Simulation summary

| crystal | space group | theory | result |
|---|---|---|---|
| MoPt₅ | Cmmm | r2SCAN | volume dependence of the magnetic moment, ∂ln m/∂ln V 6.21; bulk modulus (K) 271 GPa |
| Sc₆Fe₂Ag | Immm | r2SCAN | average atomic basin volume of scandium from Bader analysis 15.3 Å3; average atomic basin volume of iron from Bader analysis 27.6 Å3; average atomic basin volume of silver from Bader analysis 36.9 Å3 |
| Sr3ScP3 | Pnma | r²SCAN+rVV10 | mean Bader effective charge QB of Sr 1.42 e; mean Bader effective charge QB of Sc 1.63 e; mean Bader effective charge QB of P -1.97 e |
| Y₃Rh₅Si₂ | P4/mbm | r2SCAN | mean Bader effective charge QB of Y 1.70 e; mean Bader effective charge QB of Rh -1.25 e; mean Bader effective charge QB of Si 0.58 e |
| CaAgScSe₃ | Cmcm | r2SCAN | c-axis hole effective mass 0.37 mₑ; mh* along a 0.98 mₑ; b-axis hole mass mh,b 2.3 mₑ |
| YScZr₂P₄ | P2/m | r2SCAN | elastic shear modulus 75.8 GPa; Young's modulus (Y) 187 GPa; Poisson ratio 0.23; ρ 4.68 g/cm3; bulk modulus (K) 117 GPa; Ranganathan–Ostoja-Starzewski anisotropy index 0.73 |
| Sc2ZrCo | Cmcm | r2SCAN | reflectivity for light of wavelength 450 nm 51 %; reflectivity for light of wavelength 550 nm 54 %; reflectivity for light of wavelength 633 nm 52 %; reflectivity for light of wavelength 650 nm 52 % |
| NiPtCu₆ | P4/mmm | r2SCAN | lightness (L*) 83; CIELAB a* 1; b* value 2; colour coordinate C* (CIELAB) 2 |
| ordered Li₂Se₀.₅S₀.₅ | P4/mmm | r²SCAN shifted to the HSE06 gap | direct absorption edge (α = 1 μm⁻¹) 4.90 eV; calculated absorption onset relative to the band gap 1.04 eV; direct absorption edge (α = 10 μm⁻¹) 5.38 eV; direct-transition absorption coefficient α(589 nm) 0.00 per μm; ideal solar cell efficiency η (thickness L = 0.5 μm, direct absorption) 0.0 % |
| RuRh₂IrGa₄ | R3̄m | r2SCAN | nearest-neighbour Rh–Ga distance 2.58 Å; nearest-neighbour Ru–Ga distance 2.58 Å; nearest-neighbour Ir–Ga distance 2.61 Å |
| Mg2InSn2 | P4/mbm | r2SCAN | orbital-resolved DOS at EF for In 5s (eV⁻¹ per In atom) 0.085; orbital-resolved DOS at EF for In 5p (eV⁻¹ per In atom) 0.20; orbital-resolved DOS at EF for Sn 5s (eV⁻¹ per Sn atom) 0.054; orbital-resolved DOS at EF for Sn 5p (eV⁻¹ per Sn atom) 0.41 |
| Zr3Cu2Al4 | C2/m | r2SCAN | elastic modulus c11 244 GPa; elastic modulus c12 70.3 GPa; elastic modulus c13 47.2 GPa; elastic modulus c22 243 GPa; elastic modulus c23 72.0 GPa; elastic modulus c33 239 GPa |
| KCaCdBr₅ | C2/c | r²SCAN+rVV10 | nearest-neighbour Cd–Br distance 2.59 Å; nearest-neighbour Ca–Br distance 2.79 Å; nearest-neighbour K–Br distance 3.24 Å |
| La₅Pb₃Sb | P6₃/mcm | r2SCAN | main component Vzz of the EFG tensor at Pb 20.9 ×10²¹ V/m²; quadrupole asymmetry parameter for lead 0.00; main component Vzz of the EFG tensor at Sb 6.22 ×10²¹ V/m²; quadrupole asymmetry parameter for antimony 0.00; size of the Sb NMR quadrupolar coupling CQ 81.7 MHz; maximum antimony nuclear quadrupole resonance (NQR) frequency 24.5 MHz |
| Zr4Nb2Ge3C3 | C2/c | r2SCAN | density of states at the Fermi level 0.39 per eV per atom |
| CaCuAlSi2 | I-4m2 | r2SCAN | minimum Si–Si interatomic distance 2.36 Å; nearest-neighbour Al–Si distance 2.47 Å; nearest-neighbour Cu–Si distance 2.47 Å; nearest-neighbour Ca–Si distance 3.14 Å |
| ordered Mg₀.₆Zn₀.₄ | P4₂/mnm | r2SCAN | orbital-resolved DOS at EF for Zn 3d (eV⁻¹ per Zn atom) 0.005 |
| CaAcOsO₆ | P312 | r2SCAN | enthalpy of formation -2.32 eV atom⁻¹ |
| triclinic BiTaO₄ | - | r2SCAN | electron effective mass for density of states calculations 3.7 mₑ; effective density of states in the conduction band at 300 K 1.8e+20 cm⁻³; energy difference between the first and second conduction bands 0.02 eV; hole effective mass 1.5 mₑ; hole DOS effective mass 2.4 mₑ; effective density of states at the valence band edge at 300 K 9.6e+19 cm⁻³ |
| Cs₄RbAu₂H | C2/m | r2SCAN | unscreened free-electron (Drude) plasma energy 1.82 eV; minimum Drude plasma frequency over polarization directions 1.39 eV; absorptance averaged over the solar spectrum in the opaque limit 78 %; visible transmittance T_vis at a film thickness of 10 nm 88 %; hyperbolic bandwidth 0.00 eV; average interband ε₂ between 800 and 2500 nm 5.7 |
| MgNiO₂ | P4/mmm | GW (G0W0 from r²SCAN) | calculated lowest direct bandgap 4.14 eV; calculated SOC-corrected band gap 4.11 eV; quasiparticle renormalization factor Z at the VBM 0.66; quasiparticle weight at the conduction band minimum 0.66 |
| Nb₁₅MoO₄₁ | C2 | r2SCAN | calculated insulating-spin bandgap 2.51 eV |
| BiSnMoO6 | P42nm | r²SCAN+U | mean local plus induced spin moment per Mo atom 1 μB |
| Co₃O₂F₄ | P2₁/c | r²SCAN+U | elastic shear modulus 53.4 GPa; Young's modulus (Y) 142 GPa; Poisson ratio 0.33; ρ 4.86 g/cm3; bulk modulus (K) 139 GPa; Ranganathan–Ostoja-Starzewski anisotropy index 1.2 |